Simulation summary

1. ZnCdGe2N4 in Pc: DFT-HSE06 mass density 6.436 g/cm3, mean nearest-neighbour (NN) spacing 1.923 angstrom, a-axis length 5.303 angstrom, cell length b 5.542 angstrom, cell length c 8.507 angstrom, conventional unit cell angle β 128.5 deg
2. Zr2TaSe2S3Te in Cm: r2SCAN+D3(BJ) mass density 5.732 g/cm3, mean nearest-neighbour (NN) spacing 2.571 angstrom, a-axis length 18.94 angstrom, cell length b 3.641 angstrom, cell length c 6.263 angstrom, conventional unit cell angle β 90.88 deg